Simulation summary

Calculations on cubic IrRhZnSn(110) in F-43m, cubic (6.6 Å thick film) with HSE06 yield a vacuum work function of 4.71 eV. Calculations on InGa3Sb4 in Pm-3m with r2SCAN yield an electronic density of states near the Fermi level (within about 0.4 eV) of 0.533 states/eV per atom. Calculations on the (001) surface of Mg8AuAl2 in Immm (14.3 Å film) with r2SCAN+rVV10 (remark: doubtful: it includes the strain energy of another functional's geometry) yield a surface energy γ of 0.86 J m⁻². With r2SCAN, we obtain for monoclinic Pd2AuAg2In2 in C2/m, monoclinic a lattice parameter a of 9.286 Å, a length of lattice vector b of 4.160 Å, a c-axis lattice parameter of 6.473 Å, a mass per unit volume of 11.43 g/cm^3, a mean nearest-neighbour distance of 2.790 Å and a lattice parameter β (conventional cell) of 96.20 degrees.